{"formula": "Hf2MoO4(PO4)2", "sg": "Pbcn", "xc": "r²SCAN shifted to the HSE06 gap", "n (E ∥ a, λ = 589 nm)": 1.77, "refractive index for 589 nm light polarised parallel to the b-axis": 1.79, "refractive index along the c axis at 589 nm": 1.79}
{"formula": "Sr2LaTe3", "sg": "P-3m1", "xc": "r²SCAN+rVV10", "interband imaginary permittivity ε″ at 0.5 eV": 0.26, "interband imaginary permittivity ε″ at 0.75 eV": 11, "interband imaginary permittivity ε″ at 1 eV": 5.2, "interband imaginary permittivity ε″ at 1.25 eV": 1.8, "interband imaginary permittivity ε″ at 1.5 eV": 2.8, "interband imaginary permittivity ε″ at 2 eV": 1.1}